Simulation summary

Cu(111) with an adatom, added Cu atom (originally bonded to 3 Cu) carrying 2 Cl and 2 PMe3, 1.37 nm² cell by r2SCAN+rVV10 (remark: a state may be metastable) → Bader charge on Cu 0.39 e, summed ligand Bader charge -0.88 e, outward shift of the Cu atom 1.69 Å, number of unbroken bonds between the Cu atom and the surface 0.0
B-Ta2O5 (C2/c), interstitial Cu by r2SCAN → copper Bader net charge at a total defect charge of +3 1.45 e, copper Bader net charge at a total defect charge of +2 1.23 e, copper Bader net charge at a total defect charge of +1 0.83 e
romarchite (tin monoxide), Cuᵢ center by r2SCAN+rVV10 → copper Bader net charge at a total defect charge of +1 -0.11 e
CuAu-ordered GaAlAs₂ (P4̄m2), Cuᵢ center, alloy with ordered site occupancies by r2SCAN → copper Bader net charge at a total defect charge of +1 0.23 e, copper Bader net charge at a total defect charge of 0 0.03 e